Crystal, Symmetry, Method, Remark, Mixing energy relative to Ca₂AuZn₃ and Sr₂AuZn₃ in the Cm structure [meV/atom]
intermetallic SrCaAuZn₃, Cm, PBEsol, doubtful: the cell and its end members may not have kept one structure, 5.676